Simulation summary

At the SG4 level, a (110) slab of Ag1 Au3 Sc2 (~12 Å thick, outermost Ag replaced by Zn) shows an electron work function of 4.13 eV.

According to DFT (LDA), the tetragonal Cu1 Pd2 Sc1(100) surface (I4/mmm) (t$_{film}$ = 10.1 Å) has an electron work function of 3.99 eV.

At the DFT (r2SCAN) level, a (001) slab of Cu2 Ni1 Ti1 (film thickness ca. 10 Å, Miller indices {001} in the underlying tetragonal lattice, Al substitution at the outermost Cu positions) shows an electron work function of 3.30 eV.

At the DFT (LDA) level, the monoclinic Au1 Sb1 Sn3(001) surface (P2$_{1}$/c) (t$_{film}$ = 17.8 Å) shows an electron work function of 4.37 eV.

At the DFT-PBEsol level, As incorporated on the Te sublattice (site 1 of 3) in a sheet of ordered WSe$_{0.5}$Te$_{1.5}$ (on 1 of 18 sublattice sites) (remark: doubtful) shows an electron work function of 4.72 eV.

At the hybrid DFT (HSE06) level, the tetragonal Pt8 Sn1(100) surface (I4/mmm) (t$_{film}$ = 8.4 Å) shows an electron work function of 5.26 eV.

According to DFT-PBEsol, the half-Heusler GdPdBi(110) surface (t$_{film}$ = 11.8 Å) has an electron work function of 3.68 eV.

According to DFT-PBEsol, the orthorhombic Ga1 Mg1 Pd1(010) surface (Pnma) (t$_{film}$ = 4.2 Å) has an electron work function of 4.10 eV.

According to DFT (r2SCAN), the (110) surface of Mg3Sc4Hf (P4/mmm) (4.5 Å film) has an electron work function of 3.28 eV.

At the DFT-PBEsol level, the tetragonal Au1 Ga1 Mg6(100) surface (I4/mmm) (t$_{film}$ = 9.8 Å) shows an electron work function of 3.82 eV.

According to DFT (r2SCAN), the trigonal Au1 In2 Ni1(10$\bar{1}$0) surface (P$\bar{3}$m1) (t$_{film}$ = 7.2 Å) has an electron work function of 4.01 eV.

According to DFT-PBEsol, the tetragonal Al1 O4 Sr2(001) surface (I4/mmm) (t$_{film}$ = 12.4 Å) has an electron work function of 4.24 eV.